{"formula": "ordered Hf0.5Zr0.5VS4", "sg": "C2/m", "xc": "DFT (LDA)", "remark": "doubtful: it includes the strain energy of another functional's geometry", "formation energy [eV/atom]": -1.3}